Simulation summary

At the HISS level, NbRhCo2Ni2 (space group No. 44) shows a density of electronic states g(E) within roughly 0.4 eV on either side of the Fermi level of 0.244 states/eV per atom, a spin polarization near EF of -1.42 % and a highest spin moment of any atom of 2.217 μB.

At the PET-OMat-S (machine-learned potential) level, Cu3AuAg (space group No. 15) shows a formation enthalpy of 0.03 eV per atom.

At the PBEsol+DMFT level, Mn3AgN (space group No. 115) shows a largest paramagnetic-state d-shell local moment at long times of 3.116 μB and a maximum equal-time d-shell moment of 3.377 μB.

According to DFT-LDA, V4N2PAs (space group No. 187) has a volume of 10.8 Å³ per atom.

According to SevenNet-0 (machine-learned potential), Au4In7Pd (space group No. 215) has a max. Γ phonon freq. (computed cell) of 132.2 cm^-1.

At the MN12-SX level, Tl3VO4 (space group No. 44) (-0.75% [100] uniaxial strain) shows a theoretical bandgap energy of 3.42 eV.

At the PET-OMAD-S (machine-learned potential) level, In2Ga3As4Sb (space group R3m) (+2% biaxial strain in the (0001) plane) shows a strain energy of 6.355 meV/atom and an avg. in-plane stress (+ = tension) of 1.884 GPa.

At the HSE06 hybrid DFT level, HfAu4Al3 (space group P4/mmm) shows a theoretical bandgap energy of 0.00 eV.

At the MACE-MPA-0 (machine-learned potential) level, Ti4N3 (space group No. 65) (-2.25% [010] uniaxial strain, lateral dimensions fixed) (remark: without LO-TO splitting) shows a highest-frequency Γ mode without LO–TO splitting of 621 cm^-1.

At the DFT (PBEsol) level, BaCu2Ga (space group No. 166) shows a ρph(300 K) in the ab plane of 17.05 μΩ·cm, a phonon contribution to the c-axis resistivity at 300 K of 103.3 μΩ·cm, an electron-phonon interaction constant lambda of 0.532 and an electron MFP at 300 K of 5.933 nm.

According to HSE06 hybrid DFT, YSc2In2N5 (space group No. 12) has a theoretical bandgap energy of 2.51 eV.

According to r²SCAN+D3(BJ), AsFCl2 (space group No. 8) (at a pressure of 1.5 GPa) (remark: doubtful: it relaxed to a cell whose proportions differ from the given one's by over 8%) has a lowest q = 0 optical phonon frequency ν_opt (minus sign if imaginary) of 76.31 cm^-1.

According to HSE06 hybrid DFT, Pb3ZnSTe3 (space group No. 160) (constrained to the Pb3CdSTe3 lattice) (remark: doubtful: the cells may differ in a second way, such as a distortion that only some of them made, so their differences needn't come from the stated change) has a theoretical bandgap energy of 0.71 eV.

According to r2SCAN meta-GGA, rhombohedral KNbO3 (space group R3m) (+1.5% uniaxial strain along [1-100]) has a strain energy of 1.036 meV/atom and a uniaxial stress σ (positive in tension) of 1.672 GPa.

At the SevenNet-0 (machine-learned potential) level, Sr2CaAl3 (space group No. 123) shows a bulk modulus K of 28 GPa.

According to MACE-MPA-0 (machine-learned potential), NaCdClBr2 (space group No. 11) has a volume of 29.7 Å³ per atom.